- Cu2GdO4 (space group C2/c): r2SCAN meta-GGA elastic constant (C11) 231 GPa, elastic constant (C12) 118 GPa, elastic constant (C13) 125 GPa, elastic constant (C22) 397 GPa, elastic constant (C23) 125 GPa, elastic constant (C33) 222 GPa
- Hf3Zn4Al2 (space group C2/m): r2SCAN meta-GGA mean Bader charge (Hf) 1.22 e, mean Bader charge (Zn) -1.08 e, mean Bader charge (Al) 0.32 e
- As2NRu2Sr2 (space group C2/m): r2SCAN meta-GGA permittivity at 633 nm (ε1) 1.2, permittivity at 633 nm (ε2) 12
- Ag2F6Fr3 (space group I4/mmm): r2SCAN meta-GGA net moment 0.00 μB/atom
- Fe2Ir (space group Cmcm): r2SCAN meta-GGA (remark: metallic, and in good metals electrons carry most of the heat) electronic thermal conductivity by Wiedemann Franz at 300 K (PBEsol) 39 W/(m K), bulk over shear modulus 2.14, longitudinal sound speed 5.28 km/s, transverse sound speed 2.83 km/s, mean sound speed 3.17 km/s, Debye temperature 400 K, minimum lattice thermal conductivity 1.1 W/(m K)
- C17H14N4S (space group P21): r2SCAN+SOC valence spin splitting 0.00 meV, conduction spin splitting 0.00 meV
- C2CsO6Y (space group C2/c): r2SCAN meta-GGA electrons per atom (filled shells, Cs 5p) 6.0, band centre from the valence band top (filled shells, Cs 5p) -6.04 eV, electrons per atom (filled shells, Y 4d) 1.1, band centre from the valence band top (filled shells, Y 4d) -3.93 eV, electrons per atom (filled shells, C 2p) 1.4, band centre from the valence band top (filled shells, C 2p) -5.92 eV
- BiNpO6Rb2 (space group Fm-3m): r2SCAN meta-GGA energy above hull 31 meV/atom, cohesive energy 4.71 eV/atom, density 7.13 g/cm³, formation energy with spin-orbit coupling -2.180 eV/atom
- Sc3NiIr2 (space group Cmmm): r2SCAN meta-GGA states at the Fermi level per eV per atom of its element (Sc 3d) 0.28, states at the Fermi level per eV per atom of its element (Ni 3d) 0.61, states at the Fermi level per eV per atom of its element (Ir 5d) 0.23
- Cs3MnF5 (space group I4/mcm): HSE06 hybrid DFT theoretical least direct gap 5.37 eV
- Au4InZn (space group P21/m): r2SCAN meta-GGA interband ε2 (3 eV) 8.3, interband ε2 (5 eV) 4.4
- LaPd10Sr (space group Pmmm): r2SCAN meta-GGA unscreened plasma energy of free electrons 4.15 eV, least unscreened plasma energy over polarisations 3.34 eV, lowest plasmon 7.79 eV, plasmonic quality −ε1/ε2 at 633 nm 0.23, sunlight absorbed by an opaque piece 38 %, daylight through a 10 nm film 24 %